diffusion of thorium along the Σ3 (112)[1-10] symmetrical tilt grain boundary in face-centered cubic iridium by RPBE (remark: the same calculation in r2SCAN missed its lab check) -> energy change on segregation from the lowest-energy site in bulk Ir (negative if energetically favourable) -1.94 eV